First-principles data

PBEsol on r²SCAN geometries gives substitutional Ga on the Ru site in amorphous Ru72B28 (mean of the per-site values) (remark: not checked against measurements; a learned potential made the glass; some hops end in hardly any well; only 2 sites gave a value; sites were chosen for an easy hop of the host's atom) an activation barrier for a jump into an adjacent vacant Ru site of 0.46 eV.